Simulation summary

Crystal & Space group & System & Method & Remark & Result \\
\hline
Hf4ZrN5 & I4/m & - & DFT-PBEsol & - & DOS within ~0.4 eV of EF 0.295 states/eV per atom \\
ThCr2Si2-type BaPd2As2 & I4/mmm & K substituting for Ba, 1 in 5 & DFT-PBE & - & substitutional energy 1.69 eV \\
MoSeTe & No. 186 & - & PET-OMat-S+D3(BJ) (machine-learned potential) & - & frequency of the lowest Γ-point optical mode (negative values denote imaginary frequencies) 28.15 1/cm \\
SnSe2 (tin(IV) selenide) & - & freestanding sheet & DFT-PBEsol & - & calculated Eg 0.73 eV \\
SrB4S7 & No. 31 & arsenic replacing sulfur (As_S) (site 4 of 4), with 7.14% arsenic & r2SCAN+D3(BJ) & - & net spin magnetization integrated over the cell 1 μ_B; largest local spin magnetic moment μ_spin 0.380 μ_B \\
ZrTiN2 & P-6m2 & (11-20) surface, 9.2 Å film & DFT-PBE & - & γ_surf 2.39 J m-2 \\
phenacite-type germanium(IV) nitride (0001) & - & 4.6 Å thick film & DFT (LDA) & - & mean NN distance 1.773 angstrom; z_max − z_min of the slab's atomic positions 3.750 angstrom; shortest interatomic contact 1.718 angstrom \\
Sn3Si3Ge10 & No. 44 & neutral antisite germanium on the tin sublattice (Ge_Sn) (next to 2 Ge and 2 Si), 32-atom host supercell, chemical potentials taken from the elemental phases & DFT-PBE & - & energy of formation -0.04 eV \\
CaNi2Si (10-10) & No. 194 & 3.4 Å thick film & DFT-PBE & doubtful: the k-mesh, or the interpolation on it, may be too coarse & DOS within ~0.2 eV of EF 0.769 states/eV per atom \\
BiSbSeTe2 & R3m & sheet, 1 layer & PET-MAD-S 1.6 (machine-learned potential) & doubtful: it includes the strain energy of another functional's geometry & E_form -0.26 eV per atom \\
SnGe & No. 156 & neutral antisite tin on the germanium sublattice (Sn_Ge) (site 1 of 3), 24-atom host supercell & DFT-PBEsol & - & DOS within ~0.4 eV of EF 0.154 states/eV per atom \\
Li2MnO2 (0001) & No. 164 & 20.9 Å thick film & DFT-PBEsol & - & mean NN distance 1.996 angstrom; z_max − z_min of the slab's atomic positions 19.54 angstrom; shortest interatomic contact 1.934 angstrom \\
WMoS2Se2 & No. 156 & neutral antisite tungsten on the molybdenum sublattice (W_Mo) (next to 6 Se), 36-atom host supercell, chemical potentials taken from the elemental phases & DFT-PBE & doubtful: it includes the strain energy of another functional's geometry & energy of formation 0.22 eV \\
ScInAl2N4 & No. 6 & - & DFT (LDA) & - & electron effective mass 0.28 m_0 \\
CdSnAs2 (cadmium tin arsenide) & No. 166 & (11-20) slab, 6.0 Å thick film & optB88-vdW & - & DOS within ~0.2 eV of EF 0.837 states/eV per atom \\
TiVGe2Si2 (110) & No. 22 & 4.1 Å thick film & DFT-PBEsol & - & DOS within ~0.2 eV of EF 0.521 states/eV per atom \\